Simulation summary

crystal	symmetry	theory	result
CdNaSb	P6_3/mmc, no. 194	HSEsol	volume per atom 27.7 Å3/atom
CaLi2Ge	F-43m, no. 216	DFT-r2SCAN	crystallographic density Dx 2.61 g cm⁻³; energy above the lowest-energy combination of other phases 88 meV atom⁻¹; E_coh 2.71 eV per atom